{"formula": "the reaction Rh(C2H5)F5* → Rh(C2H4)F5* + H* on Rh(111)", "xc": "r²SCAN+rVV10//rev-vdW-DF2", "remark": "this method puts whole depositions too far uphill; the energy of spin polarization is rev-vdW-DF2's; the slab's lower magnetic state isn't used", "reaction energy (each species adsorbed separately) [eV]": -0.52}
{"formula": "otherwise clean silicon (001)-(2×1) surface", "case": "reaction SnH2* → SnH* + H* (decomposition of an adsorbed fragment; the group's H moves to a surface Si atom that is bonded to its site) bridging neighbouring atoms of two dimers in one row (Si and Si), cell cross-section 2.36 nm² parallel to the surface", "xc": "r²SCAN+rVV10", "remark": "not checked against measurements; a state with two lone dangling bonds may have a lower, spin-polarized form", "reaction energy [eV]": -0.52}
{"formula": "amorphous TiO2 surface bearing 4.1 OH groups per nm²", "case": "reaction O-H* + HfCp2Cl2 → O-Hf(C5H5)Cl2* + CpH (with further changes of bonds; HfCp2Cl2 = dichlorobis(cyclopentadienyl)hafnium), cell footprint 1.46 nm²", "xc": "optB88-vdW//r²SCAN+rVV10", "remark": "not checked against measurements; one patch of a glass that a learned potential made; other bonds change too", "reaction energy (from the separated reactants to the separated products) [eV]": -1.05, "desorption energy of the gaseous product [eV]": 0.15}
{"formula": "amorphous WO3 with 4.1 OH per nm² (a model of tungsten's native oxide)", "case": "reaction O-H* + Ru(EtCp)2 → O-Ru(EtCp)* + EtCpH (Ru(EtCp)2 = bis(ethylcyclopentadienyl)ruthenium) at a full inhibitor layer of butylphosphonic acid (bound by BuPO3H2 + OH* → PC4H10O3* + H2O; 1.4 per nm²), less one molecule per cell,, 1.46 nm² cell", "xc": "optB88-vdW//r²SCAN+rVV10", "remark": "not checked against measurements; one patch of a glass that a learned potential made", "reaction energy (from the separated reactants to the adsorbed products) [eV]": -0.79}
{"formula": "surface step SiHI(ads) → SiH(ads) + I(ads) on CsCl-structured RuSi(110) with mixed Ru/Si termination", "xc": "rev-vdW-DF2", "remark": "not checked against measurements", "reaction energy (each species adsorbed separately) [eV]": -0.25}
{"formula": "the reaction MoCp(CO)(NO)* → MoCp(NO)* + CO* on Mo(321)", "xc": "RPBE//rev-vdW-DF2", "remark": "this method puts whole depositions too far uphill", "reaction energy (each species adsorbed separately) [eV]": 0.39}
{"formula": "WOF2* dissociation to WF2* + O* at the (110) surface of tungsten", "xc": "rev-vdW-DF2", "remark": "this method puts whole depositions too far uphill", "reaction energy (each species adsorbed separately) [eV]": -0.64}
{"formula": "clean TiN(100)", "case": "reaction SiMe2(NMe2)2 → SiMe2(NMe2)* + NMe2* (SiMe2(NMe2)2 = bis(dimethylamino)dimethylsilane), cell footprint 1.16 nm²", "xc": "r²SCAN+rVV10", "remark": "not checked against measurements", "reaction energy (from the separated reactants to the adsorbed products, with the surface annealed) [eV]": -1.52}
{"formula": "amorphous GeO2", "case": "reaction Ge-O + H2 → Ge-H + H-O of one molecule with one Ge-O bond, mean over 3 typical bonds", "xc": "PBE0-D3(BJ) on r²SCAN+rVV10 geometries", "remark": "the same calculation in r2SCAN+rVV10 missed its lab check on reaction energies; a learned potential made the glass; reducing the cations instead may be far more favourable", "reaction energy (from the free gas and the empty glass, negative if favourable) [eV]": 0.34}
{"formula": "Ru(0001) with a terrace Cl coverage of 4.0 nm⁻²", "case": "etch step *RuO + *Cl → RuOCl(g) (the Ru is an adatom, and takes Cl from the terrace), simulation cell with a 1.01 nm² cross-section parallel to the surface", "xc": "rev-vdW-DF2//r²SCAN+rVV10", "remark": "not checked against measurements; a structure isn't fully relaxed", "reaction energy (to the adsorbed product in its lowest form found) [eV]": -0.45}
{"formula": "hydrogenated amorphous SiCN with 39 atomic percent hydrogen (simulated as Si36N22C28H54)", "case": "reaction Si-CH3 + NH3 → Si-NH2 + CH4 of one molecule with one Si-CH3 bond, for one 1.85 Å Si–C bond selected for low product energy, attacked Si coordinated by 2 N and 2 C, leaving C by 3 H and 1 Si, at 108°, 110° and 114° to the breaking bond", "xc": "PBE0-D3(BJ) on r²SCAN+rVV10 geometries", "remark": "the same calculation in r2SCAN+rVV10 missed its lab check on reaction energies; the glass is a bond-switching model", "reaction energy (from the free gas and the empty glass, with the by-product removed to the gas, negative if favourable) [eV]": -0.94}
{"formula": "SiI3* → SiI2* + I* on the Si-terminated Mo3Si(110) surface", "xc": "r²SCAN+rVV10//rev-vdW-DF2", "remark": "not checked against measurements", "reaction energy (each species adsorbed separately) [eV]": -0.03}